Calculated properties

Q: What does r²SCAN give for VCrRhIr intermetallic [Pmmm]?
A: The modulus of rigidity (G) is 124 GPa, the Young's modulus (Y) is 317 GPa, the Poisson ratio is 0.28, the calculated density is 12.2 g cm⁻³, the bulk modulus is 241 GPa and the universal anisotropy index (5G_V/G_R + K_V/K_R − 6) is 0.47.

Q: What does r2SCAN with spin–orbit coupling give for C16H13NO3S [P-1]?
A: The electronic band gap at the r2SCAN+SOC level is 3.26 eV.

Q: What does r²SCAN give for Sr2CaGa2Ge2 (strontium calcium gallium germanide) [Immm]?
A: The Ge 4p PDOS per atom integrated over occupied states is 3.7 and the centre of gravity of the occupied Ge 4p states with respect to the Fermi energy is -2.25 eV.

Task: estimate the r2SCAN+U result for CeGdAl2O6 (cerium gadolinium aluminum oxide) [Imm2].
Answer: nearest-neighbour Al–O distance 1.89 Å, nearest-neighbour Gd–O distance 2.33 Å and nearest-neighbour Ce–O distance 2.36 Å